DFT results

CuGaSiSe₄ (I4̄)
functional: hybrid DFT (HSE06)
computed lowest direct bandgap: 2.644 eV